DFT results

Mg2GeO4 (Cmc21, orthorhombic)
functional: MACE-MPA-0 (machine-learned potential)
enthalpy of formation: -2.4 eV/atom